First-principles data

The (11-20) surface of InGaSb2 (P3m1) (6.7 Å film) was studied in PET-MAD-S 1.6 (machine-learned potential), where its surface energy per unit area equals 0.5 J/m².

The (010) surface of Ge2STe (Cm) (6.0 Å film) was studied in LDA, where its VBM depth below vacuum equals 5.0 eV.